Calculated properties

PET-MAD-S 1.6+D3(BJ) (machine-learned potential) predicts that the gallium aluminum phosphide GaAl$_2$P$_3$ in Cc, #9 (ε$_{biax}$ = +1.2% in the (010) plane) has a volume of 20.5 Å3/atom. PET-OMat-S+D3(BJ) (machine-learned potential) predicts that Cs$_4$MnAs$_2$Cl$_{12}$ in R-3m, #166 (under uniaxial strain of -1.5% in the [1-100] direction) has a volume of 29.1 Å3/atom. r2SCAN predicts that Ge3Si in P63mc has a volume of 22.1 Å3/atom. PBEsol+D3(BJ) gives CdZnAsI in P3m1, #156 a volume of 27.7 Å3/atom.